dissociative attachment of a free electron to SnHBr₂ (gas phase, products SnHBr⁻ and Br) by r²SCAN-D4//ωB97X-D3(BJ) (remark: not checked against measurements) → Eth (thermochemical, 0 K) 0.57 eV
gas-phase dissociative ionization e⁻ + ZnEtF → ZnEt⁺ + F + 2 e⁻ by CCSD(T)//ωB97X-D3(BJ) (remark: not checked against measurements) → Eth (thermochemical, 0 K) 12.54 eV
dissociative electron ionisation of an isolated Sn(SiCl₃)Cl₃ molecule into SnCl₃⁺, neutral SiCl₃ and 2 outgoing electrons by PBE0-D3(BJ)//ωB97X-D3(BJ) (remark: not checked against measurements) → Eth (thermochemical, 0 K) 11.21 eV
dissociative electron ionisation of isolated ZrCl(OH)₃ (products: ZrCl(OH)₂, OH⁺, 2 e⁻) by B2GP-PLYP-D3(BJ)//ωB97X-D3(BJ) (remark: not checked against measurements) → Eth (thermochemical, 0 K) 18.34 eV